Simulation summary

| formula | space group | functional | calculated band gap [eV] | observed |
|---|---|---|---|---|
| MgCdSn2P4 | I-4 | G0W0 with spin-orbit coupling | 1.7 | - |
| orthorhombic Cs₂SnBiAs | Ima2 | HSE | 1.1 | - |
| trigonal Cs₄HgS₂ | P3m1 | HSE | 2.1 | - |
| monoclinic NaHS | P2₁/m | HSE | 4.4 | - |
| orthorhombic Rb₂ZrO₃ | Cmcm | HSE | 5.2 | - |
| InSn2Br4Cl | I4/mcm | HSE | 3.2 | - |
| monoclinic Na₂LiICl₄ | C2/m | G0W0 with spin-orbit coupling | 3.8 | - |
| orthorhombic BaSrCdSb₂ | Cmc2₁ | HSE | 1.0 | - |
| orthorhombic Sr₂Hf(CN₂)₄ | Pmna | r²SCAN | 3.2 | - |
| Zn(NH3)CN2 | P21/c | G0W0 with spin-orbit coupling | 5.5 | - |
| In2Ge2O7 | Fd-3m | DD-r²SCANH with spin-orbit coupling | 4.1 | In2Ge2O7 (C2/m): band gap 4.43 eV |
| orthorhombic AcBr₃ | Cmcm | r²SCAN+rVV10 | 3.8 | - |
| triclinic CsSb₃O₄I₂ | P1 | r²SCAN | 2.4 | - |
| MgZr2N2I4 | C2/m | HSE | 2.9 | - |
| cubic Li₃VS₄ | P4̄3m | r²SCAN | 2.2 | - |
| LiScMg2Sn2 | P-4m2 | r²SCAN+rVV10 | 0.6 | - |
| SrLa2Sc2O7 | I4/mmm | HSE | 5.0 | - |
| hexagonal K₃Sb | - | optB86b-vdW | 0.4 | band gap 1.1 eV (hexagonal, n-type photocathode) |
| orthorhombic W₂O₃Cl₆ | Cmm2 | HSE | 2.9 | - |
| trigonal Sc₂MoO₆ | P312 | HSE | 3.5 | - |
| Zn7Se5Br4 | I-4m2 | r²SCAN+rVV10 | 2.2 | - |
| orthorhombic BaSn₂Te₂S | Pmn2₁ | r²SCAN | 0.7 | - |
| hexagonal Lu₅Pt₃ | P6₃/mcm | r²SCAN | 0.0 | - |
| YbSnAs | P4/nmm | r²SCAN | 0.0 | - |